r²SCAN predicts that MgCN2 (F222) has a cell volume per atom of 14 Å3/atom.